| crystal | space group | method | enthalpy of formation [eV per atom] |
|---|---|---|---|
| intermetallic LaPt2Al2 | P4/nmm, #129 | PBEsol | -1.08 |
| CaFe2O4-type BaGd2O4 | - | HSE06 | -3.29 |
| titanium nickel arsenide TiNiAs2 | P-3m1, #164 | r2SCAN | -0.67 |
| intermetallic HfZrW4 | F-43m, #216 | r2SCAN | -0.15 |
| potassium lithium fluoride KLiF2 | P4/nmm, #129 | r2SCAN | -3.04 |
| intermetallic Y2GaSn | P21/m, #11 | PBEsol | -0.79 |
| Ba3SbN | Pnma | r2SCAN | -1.03 |
| Cs6OCl4 | R-3c, #167 | r2SCAN+rVV10 | -2.03 |
| Ni3Pt2Sn4 | P3m1 | r2SCAN | -0.35 |
| zirconium niobium carbide ZrNb5C6 | C2/m, #12 | r2SCAN | -0.70 |
| CuPt-type PdAg | - | r2SCAN+rVV10 | -0.08 |
| NbWO5 | P-1 | r2SCAN | -2.48 |